Task: estimate the r2SCAN result for K2CoH7 in Imm2 (no spin).
Answer: average volume per atom 13 A^3/atom

Q: What does r2SCAN linear response, Monte Carlo give for MnFeVTe3 in R3m (transition: Néel)?
A: The antiferromagnetic ordering temperature T_N from linear-response exchange parameters is 148 K.

Task: estimate the r2SCAN+D4 result for SiBr2Cl in C2/m.
Answer: calculated VBM–CBM gap 4.7 eV

Task: estimate the r2SCAN+U result for LiMnFeO3 in C2221.
Answer: calculated VBM–CBM gap 2.1 eV

Q: What does r2SCAN+U give for Cs3MnF5 in P4/mmm?
A: The average volume per atom is 21 A^3/atom.

Q: What does rev-vdW-DF2 give for ordered TlI0.5Br0.5 in Fm-3m?
A: The ρ_calc is 7.44 g/cm^3 and the energy relative to competing phases is 13 meV atom⁻¹.

Q: What does r2SCAN+rVV10 give for RbRhSn3 in P63/mmc?
A: The bulk modulus B_0 is 55 GPa.

Task: estimate the r2SCAN+U result for NaSrFe2O6 in P4/mmm.
Answer: ρ_calc 4.84 g/cm^3, energy relative to competing phases 113 meV atom⁻¹ and DOS(E_F) 0.29 per eV per atom

Task: estimate the r2SCAN+rVV10 result for BaMgSi2O6 in I4/mmm (no spin).
Answer: elastic shear modulus 24.3 GPa and elastic modulus (E) 66.8 GPa

Q: What does r2SCAN give for KMgBr3 in R3m?
A: The magnetic moment per atom is 0.0 μ_B/atom.

Q: What does HSE06 give for Cs2PbSnI6 in R3?
A: The magnetic moment per atom is 0.0 μ_B/atom.

Q: What does HSE06 give for Cu2MnGeTe4 in I-4?
A: The calculated VBM–CBM gap is 0.7 eV.

Task: estimate the r2SCAN result for Fe2NiIrPt in Imm2.
Answer: ΔE_f -0.2 eV/atom

Q: What does r2SCAN give for ScMgCu in P-62m (no spin)?
A: The elastic shear modulus is 21 GPa and the elastic modulus (E) is 58 GPa.

Q: What does r2SCAN give for LiSbO3 in Fddd?
A: The ρ_calc is 5.07 g/cm^3, the energy relative to competing phases is 18 meV atom⁻¹ and the cohesive energy (E_coh) is 4.36 eV/atom.

Task: estimate the r2SCAN+U result for MgScV2O6 in P1.
Answer: average volume per atom 10 A^3/atom

Q: What does r2SCAN give for CsCu3Se2 in C2/m (remark: the crystal is unstable)?
A: The exothermicity of the O2 uptake reaction is 3.27 eV per molecule.

Q: What does r2SCAN give for ruarsite (RuAsS) in P21/c?
A: The ΔE_f is -0.6 eV/atom.

Q: What does r2SCAN+U give for Co3Cr2F15 in C2/c?
A: The maximum on-site magnetic moment is 3.10 μ_B, the magnetisation μ_0M is 0.00 T and the energetic preference for ferromagnetism over the lowest-lying alternative ordering is -81 meV per magnetic atom.

Q: What does PBEsol give for double perovskite Ba2ScNbO6 in Fm-3m (compare: mixture)?
A: The V_PBEsol is 13.72 A^3/atom and the E_f (PBEsol) is -3.226 eV/atom.

Q: What does r2SCAN give for CaNiZn in P63/mmc?
A: The ΔE_f is -0.2 eV/atom.

Q: What does r2SCAN+U give for Rb5Ni2Pd3F15 in R-3m?
A: The ΔE_f is -2.4 eV/atom.

Task: estimate the r2SCAN result for EuHfS3 in Pnma.
Answer: magnetic moment per atom 0.0 μ_B/atom

Q: What does r2SCAN give for CoMoN2 in P63/mmc?
A: The average volume per atom is 10 A^3/atom.

Q: What does r2SCAN give for Rb3NaCoH6 in R-3m?
A: The partial charge on hydrogen from Bader analysis is -0.52 e.

Task: estimate the r2SCAN+U+rVV10 result for TiHCl2 in C2/c.
Answer: maximum on-site magnetic moment 0.63 μ_B, magnetisation μ_0M 0.00 T and energetic preference for ferromagnetism over the lowest-lying alternative ordering -12 meV per magnetic atom

Task: estimate the r2SCAN result for BaFeSi in P63/mmc.
Answer: ρ_calc 4.64 g/cm^3, energy relative to competing phases 263 meV atom⁻¹ and cohesive energy (E_coh) 3.89 eV/atom

Task: estimate the HSE06 result for Ba3Ga4Ge2H4 in P3m1.
Answer: calculated VBM–CBM gap 0.0 eV

Q: What does r2SCAN give for ScZrBi in I4/mmm?
A: The ρ_calc is 8.04 g/cm^3, the cohesive energy (E_coh) is 4.44 eV/atom and the DOS(E_F) is 0.739 per eV per atom.

Q: What does r2SCAN give for LiMgFeH7 in C2221?
A: The magnetic moment per atom is 0.0 μ_B/atom.

Task: estimate the HSE06+D3 result for AlSeI in Pca21.
Answer: calculated VBM–CBM gap 3.8 eV

Q: What does r2SCAN+rVV10 with independent particles and r2SCAN+rVV10's gap, at long wavelengths give for BiCdS2Cl in Pnma (gap: own, wavelength: 494, thickness: 500)?
A: The n(0) (IPA) is 2.84 and the long-wavelength birefringence in the independent-particle approximation is 0.243.